crystal	symmetry	case	functional	remark	bandgap between the highest occupied and lowest unoccupied states at the maximum of the r2SCAN stress–strain curve (zero if the guest species contributes free carriers) [eV]
AsGa	F-43m	ordered P-for-As substitution (1 per 8 As sites), neutral Ga$_{8}$As$_{7}$P supercell, space group F-43m, uniaxial tension along [111], all other stress components relaxed	HSE06 on r2SCAN geometries	on a coarse k-mesh that may miss the band edges	0.23